DFT results

We ran HSE06 on substitutional selenium on the arsenic site (Se_As) (4-fold site) in CdAs4 (P21/c, monoclinic) (1/24 substitution) (remark: doubtful: it includes the strain energy of another functional's geometry) and found that its substitution energy is 0.42 eV. We ran PBEsol on Pt substituting for Rh in RhCo7 (Fm-3m) (1 in 4) and found that its substitution energy is -0.37 eV. We ran rVV10 on substitutional niobium on the platinum site (Nb_Pt) in PtTe (R-3m, rhombohedral) (1/14 substitution) and found that its substitution energy is 0.30 eV. When substitutional magnesium on the manganese site (Mg_Mn) in Cu4PdMn (F-43m, cubic) (1/4 substitution) is calculated with r2SCAN+rVV10, the substitution energy is -0.34 eV. We ran HSE06 on substitutional calcium on the strontium site (Ca_Sr) in tetragonal CuSrO2 (1/8 substitution) and found that its substitution energy is -0.16 eV. We ran PET-OMAD-S (machine-learned potential) on substitutional yttrium on the barium site (Y_Ba) (4-fold site) in Mg4SrBa5 (P4/mmm, tetragonal) (1/20 substitution) and found that its substitution energy is 0.53 eV. When Si substituting for Ga in Zr3Ru4Ga (R-3m) (1 in 4) is calculated with HSE06, the substitution energy is -0.39 eV. When substitutional phosphorus on the selenium site (P_Se) (site 2 of 3) in BaSe3 (barium triselenide) (P21212, orthorhombic) (1/24 substitution) is calculated with LDA (remark: doubtful: it includes the strain energy of another functional's geometry), the substitution energy is 1.58 eV. We ran PBEsol on substitutional phosphorus on the tellurium site (P_Te) (site 1 of 3) in Hg2SeTe (P3m1, trigonal) (1/9 substitution) and found that its substitution energy is 0.68 eV. When Ru substituting for Pb (site 2 of 2) in Pb3O4 (Pbam) (1 in 12) is calculated with PBEsol, the substitution energy is 2.10 eV. We ran LDA on substitutional bromine on the sulfur site (Br_S) (site 3 of 5) in Zn7MgS5Se3 (Cm, monoclinic) (1/10 substitution) (remark: doubtful: it includes the strain energy of another functional's geometry) and found that its substitution energy is 1.72 eV. When substitutional tungsten on the gold site (W_Au) in yuanjiangite (SnAu) (1/16 substitution) is calculated with r2SCAN+D3(BJ)-ATM, the substitution energy is 2.47 eV. When substitutional calcium on the lanthanum site (Ca_La) in CuIr4La2P3 (P-4m2, tetragonal) (1/6 substitution) is calculated with r2SCAN, the substitution energy is 0.80 eV. We ran HSE06 on Hf substituting for Ti in La3TiSb5 (P63/mcm) (1 in 4) and found that its substitution energy is -0.31 eV. We ran SCAN+rVV10 on substitutional radium on the barium site (Ra_Ba) (site 1 of 3) in Ba5Sb4 (P21/c, monoclinic) (1/20 substitution) (remark: doubtful: it includes the strain energy of another functional's geometry) and found that its substitution energy is 0.32 eV. We ran SevenNet-l3i5 (machine-learned potential) on substitutional boron on the sulfur site (B_S) in NbS (niobium monosulfide) (P-3m1, trigonal) (1/18 substitution) and found that its substitution energy is 0.48 eV. We ran PBEsol on substitutional arsenic on the sulfur site (As_S) in Zn3Be2SSe4 (I-4m2, tetragonal) (1/5 substitution) and found that its substitution energy is 2.61 eV. When Pb substituting for Al in Pt3Al (Pm-3m) (1 in 8) is calculated with HSE06, the substitution energy is 2.53 eV. When substitutional rhodium on the iridium site (Rh_Ir) in CuAg3Co3Ir (P-4m2, tetragonal) (1/4 substitution) is calculated with PBEsol, the substitution energy is -0.52 eV. We ran r2SCAN on substitutional phosphorus on the antimony site (P_Sb) in A15 Ti3Sb (1/8 substitution) and found that its substitution energy is -0.69 eV. When Co substituting for Fe in FeCu4S4 (I-42m) (1 in 4) is calculated with PBEsol, the substitution energy is 0.70 eV. When C substituting for B (next to 2 B) in W3RhB3 (Cmcm) (1 in 18) is calculated with PBEsol, the substitution energy is 2.35 eV. We ran r2SCAN on substitutional iron on the platinum site (Fe_Pt) in Al3CuNi3Pt (P4mm, tetragonal) (1/4 substitution) and found that its substitution energy is 1.55 eV. We ran PBEsol on substitutional indium on the cadmium site (In_Cd) in Zn2CdS3 (Imm2, orthorhombic) (1/5 substitution) and found that its substitution energy is 1.22 eV.